We ran r²SCAN+U on Ca1 F8 Na2 W1 (Pmmm) and found that its magnitude of m$_s$(W) with SOC is 1.02 μB and its spin contribution to the total magnetic moment with SOC is 1.97 μB per formula unit.